Simulation summary

Within PW6B95-D3(BJ)//ωB97X-D3(BJ), the gas-phase ligand exchange Al(CH3CH(CH3)O)(CH3)2 + SiH3N(CH3)2 → Al(CH3CH(CH3)O)(N(CH3)2)(CH3) + SiH3CH3 (remark: not checked against measurements) is found to have an enthalpy of reaction at 298 K of -39.9 kJ mol⁻¹.

SiClCH3 adsorbed on Si-terminated TiSi2(111) (Strukturbericht C54) was studied in r²SCAN+rVV10//rev-vdW-DF2 (remark: the same calculation in rev-vdW-DF2 missed its lab check), where its energy of formation from CH4(g), SiH4(g), HCl(g) and H2(g) equals -1.12 eV.

A Ga atom (neighbours O at 1.81, 1.83 and 1.88 Å; nearest metal Zn at 2.96 Å; 2.09 Å from the defect) with the most spin in its sphere at interstitial H (charge 0; as a hydroxyl; nearest metals Ga at 2.1 Å, Ga at 2.4 Å, Zn at 2.4 Å, Ga at 2.6 Å and Ga at 3.3 Å) in amorphous multicomponent oxide with In, Ga and Zn cations in a mole ratio of 1:4:1 was studied in LAK on r²SCAN geometries (remark: a learned potential made the glass; it may ionize in a larger cell; this form is never the stable one in HSE06), where its integrated s spin density within the atom's PAW sphere equals 0.112 electrons, its p component of the local spin magnetization in the PAW sphere equals 0.113 electrons and its nd↑ − nd↓ in the atom's PAW sphere equals 0.011 electrons.

Within rev-vdW-DF2, the elementary step Mo(NH)I3* → MoI3* + NH* on the Mo/N termination of β-Mo2N(001) (remark: this method missed its lab check; the program warned about an electronic state; only an estimate, as no saddle converged) is found to have an activation energy from the adsorbed reactant of 0.94 eV.